Calculated properties

rhombohedral RaBaS2 (R-3m) by r2SCAN => electron density-of-states effective mass 1.10 m0, m*e along the lightest axis 0.46 m0, heaviest principal electron mass 0.46 m0, energy separation to the next conduction band at the CBM 3.27 eV, density of states effective mass of holes mdh 3.97 m0, hole effective mass in the lightest direction 0.99 m0
trigonal ZnSnTeO6 (P312) by HSE06 => calculated band-gap energy 3.40 eV
monoclinic RbLaPdO3 (C2/m) by r2SCAN => splitting between the top two valence bands at the VBM 0.17 eV, smallest vertical gap to the next band up among states near the conduction band edge 0.11 eV, smallest separation ΔE_min to the next band for near-edge hole states 0.10 eV
monoclinic CsSnBr2F (P21/c) by r2SCAN+rVV10 => ΔHf -1.80 eV atom⁻¹
tetragonal niobium diboride (I41/amd) by PBEsol => PBEsol (∂P/∂T)_V at 300 K 5.16 MPa/K
TiNbCN (R3m) by r2SCAN => mass per unit volume 6.65 g/cm^3, atomization energy per atom 7.11 eV atom⁻¹, DOS at EF 0.385 per eV per atom
trigonal KLi3P (P-3m1) by r2SCAN+rVV10 => mass per unit volume 1.24 g/cm^3, atomization energy per atom 2.39 eV atom⁻¹
orthorhombic RbNa2Nb3O9 (Pmc21) by r2SCAN => optical permittivity ε_opt 4.85
rhombohedral Pb2TmSbO6 (R-3) by r2SCAN => mass per unit volume 9.46 g/cm^3, signed distance to the hull of all other phases (positive above) 24 meV atom⁻¹
SrCaSeS3 (C2) by r2SCAN => r2SCAN-calculated ε_inf 5.71
CsAgTe (P4/nmm) by r2SCAN+rVV10 => ΔHf -0.74 eV atom⁻¹
tetragonal KTl2F3 (I4/mmm) by r2SCAN+rVV10 => mass per unit volume 6.94 g/cm^3, signed distance to the hull of all other phases (positive above) 41 meV atom⁻¹, atomization energy per atom 3.59 eV atom⁻¹